Calculated properties

1. monoclinic HfO2 in P21/c, Lu on Hf's site, in its lowest form at each charge: DD-r2SCAN (remark: not checked against measurements) relaxation volume (charge -1, Fermi level at the valence band top) 6.0 Å³, relaxation volume (charge -1, Fermi level at the conduction band bottom) 4.7 Å³, slope of the formation energy with tensile biaxial strain in the (001) plane (charge -1, Fermi level at the valence band top) -123 meV/%, slope of the formation energy with tensile strain under uniaxial stress along [100] (charge -1, Fermi level at the valence band top) -74 meV/%
2. silicon (Si), substitutional Ir, lowest-energy configuration for each charge state: DD-r2SCAN relaxation volume (charge 0) -2.8 Å³, slope of the formation energy with tensile biaxial strain in the (001) plane (charge 0) 22 meV/%, slope of the formation energy with tensile strain under uniaxial stress along [110] (charge 0, minimum over orientations) -16 meV/%, slope of the formation energy with tensile strain under uniaxial stress along [110] (charge 0, maximum over orientations) 37 meV/%
3. silicon carbide (SiC) in P6_3mc, substitutional Ti on the Si site at the (5,3) triple Shockley stacking fault on the (0001) plane, 4H stacking, Zhdanov indices ordered towards the Si face, total charge 0 e: r2SCAN (VASP) relaxation volume (far from the fault) 5.3 Å³